{"formula": "zinc-blende AlP", "sg": "F-43m", "case": "Zn on Al's site", "xc": "HSE06", "distance from the Zn atom to its nearest neighbour, P (charge 0) [Å]": 2.36, "displacement of the Zn atom from the lattice site (charge 0) [Å]": 0.05, "distance from the Zn atom to its nearest neighbour, P (charge -1) [Å]": 2.38, "displacement of the Zn atom from the lattice site (charge -1) [Å]": 0.01}
{"formula": "InP (indium(III) phosphide)", "case": "Zn_In defect", "xc": "r2SCAN+rVV10", "distance from the Zn atom to its nearest neighbour, P (charge -1) [Å]": 2.39, "displacement of the Zn atom from the lattice site (charge -1) [Å]": 0.02}
{"formula": "GaP (gallium(III) phosphide)", "case": "Zn_i defect", "xc": "r2SCAN", "remark": "this charge state isn't settled", "distance from the Zn atom to its nearest neighbour, P (charge +1) [Å]": 2.39}